First-principles data

GaFrS₂ [C2/c] | r2SCAN+rVV10 | V_zz at the S nucleus -9.74 ×10²¹ V/m² | S quadrupolar asymmetry parameter η_Q 0.41 | absolute value of eQV_zz/h at the sulfur nucleus 16.3 MHz | highest pure quadrupole resonance frequency of sulfur 8.40 MHz